DFT results

Q: What does PBE+D3(BJ) give for a cadmium-for-gallium substitution (CdGa) (next to 1 Ga and 3 Se) in trigonal In2Ga2SSe3 (P3m1) (1 of 8 replaced)?
A: The length of lattice vector a is 3.887 angstrom, the lattice parameter c is 16.11 angstrom, the average nearest-neighbor distance at the 4-coordinate dopant site is 2.606 angstrom and the relative change in volume per atom is 0.321 %.

Q: What does PBE+D3(BJ) give for Hg substituting for In (site 1 of 3) in In3GaTe2Se2 (P3m1) (16.7% Hg)?
A: The length of lattice vector a is 4.095 angstrom, the lattice parameter c is 16.76 angstrom, the average nearest-neighbor distance at the 4-coordinate dopant site is 2.787 angstrom and the relative change in volume per atom is -1.495 %.

Q: What does DFT-PBEsol give for a bismuth-for-hafnium substitution (BiHf) (site 1 of 2) in tetragonal Hf2GeSiO8 (I-4) (1 of 4 replaced)?
A: The length of lattice vector a is 4.820 angstrom, the lattice parameter c is 10.60 angstrom, the average nearest-neighbor distance at the 8-coordinate dopant site is 2.316 angstrom and the relative change in volume per atom is 3.664 %.

Task: estimate the PBE+D3(BJ) result for 4H-SnS2 (P63mc).
Answer: length of lattice vector a 3.664 angstrom and lattice parameter c 11.61 angstrom
Measurements on SnS2 (P63mc) find a = 3.65, c = 11.8 Å (berndtite-4H).

Task: estimate the DFT-PBEsol result for N substituting for C (site 1 of 3) in SnC (P3m1) (16.7% N).
Answer: length of lattice vector a 3.543 angstrom, lattice parameter c 9.055 angstrom, mean separation between the doped site and its nearest neighbour (NN) 1.511 angstrom and relative change in volume per atom 0.713 %

Q: What does DFT-PBEsol give for an iodine-for-tellurium substitution (ITe) (site 2 of 2) in orthorhombic Ga2OSTe (Imm2) (1 of 6 replaced)?
A: The length of lattice vector a is 6.774 angstrom, the unit-cell edge length b is 6.997 angstrom, the lattice parameter c is 9.318 angstrom, the average nearest-neighbor distance at the 2-coordinate dopant site is 2.703 angstrom and the relative change in volume per atom is 2.021 %.

Q: What does DFT-PBE give for monoclinic MgZnSi2N4 (P21)?
A: The length of lattice vector a is 5.291 angstrom, the unit-cell edge length b is 5.059 angstrom and the lattice parameter c is 6.397 angstrom.

Q: What does DFT-r2SCAN give for an indium-for-rhenium substitution (InRe) in cubic HgReO3 (Pm-3m) (1 of 8 replaced)?
A: The length of lattice vector a is 3.942 angstrom, the average nearest-neighbor distance at the 6-coordinate dopant site is 2.093 angstrom and the relative change in volume per atom is 2.193 %.